Simulation summary

We ran r²SCAN+rVV10 on Fr₃Sb₂Cl₉ (R3m, no. 160) and found that its calculated density is 4.51 g/cm^3 and its energy relative to competing phases is 11 meV/atom.

When rock-salt KH is calculated with r2SCAN, the electronic part of the relative permittivity at the r²SCAN level is 2.59.

We ran r2SCAN on ZrReB (zirconium rhenium boride) (P6̄2m, no. 189) and found that its modulus of elasticity in shear is 118.1 GPa and its Young modulus is 304 GPa.

We ran r²SCANh on PbTi₂O₆ (lead titanium oxide) (P3̄1m, no. 162) and found that its E_f is -2.5 eV/atom.

When Hf3TiNi2 (Fmm2) is calculated with PBE, the E_f is -0.3 eV/atom.

When LuNi5 (P6/mmm) is calculated with r2SCAN, the calculated energy band gap is 0.0 eV.

When MgI₂ (magnesium iodide) (Pbcn, no. 60) is calculated with r²SCAN+rVV10, the net magnetic moment μ is 0.0 μ_B/atom.

We ran HSE06+D3 on Ba₂IrO₄ (barium iridium oxide) (I4/mmm, no. 139) and found that its V/N is 15 A^3/atom.

We ran r2SCAN on W₁₁B₄P₄ (P4̄m2, no. 115) and found that its modulus of elasticity in shear is 141 GPa and its Young modulus is 366 GPa.

We ran r²SCAN+U on Ca4CoO5 (R-3m) (remark: the magnetic order is undecided) and found that its energy of the lowest non-ferromagnetic order relative to the ferromagnetic state is 0.0 meV per magnetic atom.

We ran PBE on Cs₄BaMnTe₄ (cesium barium manganese telluride) (I4̄, no. 82) and found that its maximum magnetic moment on an individual atom is 4.26 Bohr magnetons, its μ0M is 0.00 T and its energy of the lowest non-ferromagnetic order relative to the ferromagnetic state is -1 meV per magnetic atom.

We ran r2SCAN on BaMn2AsP (I4mm) and found that its calculated density is 5.25 g/cm^3, its energy relative to competing phases is 3 meV/atom and its atomization energy per atom is 3.97 eV/atom.

We ran r2SCAN on Ba2Ni2Cl (P-6m2) and found that its E_f is -0.9 eV/atom.

We ran PBE on the Au-Zn-Al compound Au₂ZnAl (P4/mmm, no. 123) and found that its net magnetic moment μ is 0.0 μ_B/atom.

We ran r²SCAN+rVV10 on Sc₂TiO₅ (scandium titanium oxide) (Cc, no. 9) and found that its E_f is -3.7 eV/atom.

We ran r²SCAN+rVV10 on AlTlSi₂O₆ (I4/mcm, no. 140) and found that its net magnetic moment μ is 0.0 μ_B/atom.